Simulation summary

| Crystal | Symmetry | System | Method | Volume per atom [Å^3/atom] |
|---|---|---|---|---|
| LuScTa2O8 | P2 | under biaxial strain of -0.75% in the (001) plane | PBE | 12.1 |